DFT results

With optB88-vdW//rev-vdW-DF2, we obtain for the Al(CH3)3Cl* fragmentation step giving Al(CH3)2Cl* + CH3* on an Ru(0001) slab (remark: the same calculation in rev-vdW-DF2 missed its lab check; a bond is so stretched that an adsorbate may be little more than its pieces; the path may not begin at the reactant's pose; only an estimate, as no saddle converged; further bonds break past the saddle) an activation barrier from the adsorbed reactant of 1.23 eV.

With optB88-vdW//rev-vdW-DF2, we obtain for MoO2F* → MoO2* + F* on Mo(111) (remark: the same calculation in rev-vdW-DF2 missed its lab check; the saddle has no imaginary mode on a rigid slab) an activation barrier from the adsorbed reactant of 0.27 eV.